DFT results

The C_O-F_O complex in corundum (Al₂O₃) (charge +1, spin 1, about C1 symmetry, nucleus: O with 4 Al at 1.86 to 2.09 Å, 2.56 Å from the atom with the most spin) was studied in HSE06 hybrid DFT (remark: the ground state is unsure), where its p contribution to the site's PAW-sphere spin magnetisation equals 0.056 electrons. Within HSE06 hybrid DFT, Se_O in monoclinic ZrO₂ (charge +1, spin 1/2, on the O site with 3 Zr at a mean 2.09 Å, about C1 symmetry, nucleus: O with 4 Zr at 2.14 to 2.36 Å, 2.96 Å from the atom with the most spin) (remark: this charge is never the stable one) is found to have a p contribution to the site's PAW-sphere spin magnetisation of 0.013 electrons. Within HSE06 hybrid DFT, Ti_Ga in β-Ga₂O₃ (charge 0, spin 1/2, on the Ga site with 6 O at a mean 2.00 Å, about Cs symmetry, nucleus: O with 2 Ga at 1.84 Å and 1 Ti at 1.96 Å, 1.96 Å from the atom with the most spin) is found to have a p contribution to the site's PAW-sphere spin magnetisation of -0.009 electrons.